Within ωB97M-V//ωB97X-D3(BJ), the gas-phase ion-pair formation e⁻ + Ga(OiPr)2 → Ga(OiPr)⁺ + OiPr⁻ + e⁻ (remark: not checked against measurements) is found to have a thermochemical threshold energy at 0 K of 8.63 eV.
Within PBE0-D3(BJ)//ωB97X-D3(BJ), the gas-phase dissociative ionization e⁻ + SFBr → SF + Br⁺ + 2 e⁻ (remark: not checked against measurements) is found to have a thermochemical threshold energy at 0 K of 14.10 eV.
Within r2SCAN-D4//ωB97X-D3(BJ), the gas-phase dissociative ionization e⁻ + Zn(dmae) → Zn⁺ + dmae + 2 e⁻ (dmae: 2-dimethylaminoethoxo) (remark: not checked against measurements) is found to have a thermochemical threshold energy at 0 K of 11.01 eV.
Within B2GP-PLYP-D3(BJ)//ωB97X-D3(BJ), the gas-phase dissociative electron attachment e⁻ + SnH2Br → SnHBr + H⁻ (remark: not checked against measurements) is found to have a thermochemical threshold energy at 0 K of 0.96 eV.